Simulation summary

According to LAK ΔSCF on r²SCAN geometries, the amorphous phase of InGaZnO4 (3 K/ps quench) (defect-free, quenched sample 1) (remark: such values missed their lab check; a learned potential made the glass) has a change in the mean binding-energy difference O 1s less In 3d (relative to crystalline In2O3) of 0.15 eV, a change in the mean binding-energy difference O 1s less Ga 2p (relative to crystalline β-Ga2O3) of -0.29 eV and a change in the mean binding-energy difference O 1s less Zn 2p (relative to crystalline ZnO) of -0.34 eV. At the LAK ΔSCF on r²SCAN geometries level, amorphous indium gallium zinc oxide with an atomic ratio of In:Ga:Zn = 2:2:1 (defect-free, quenched sample 3) (remark: such values missed their lab check; a learned potential made the glass) shows a change in the mean binding-energy difference O 1s less In 3d (relative to crystalline In2O3) of -0.01 eV, a change in the mean binding-energy difference O 1s less Ga 2p (relative to crystalline β-Ga2O3) of -0.40 eV and a change in the mean binding-energy difference O 1s less Zn 2p (relative to crystalline ZnO) of -0.42 eV.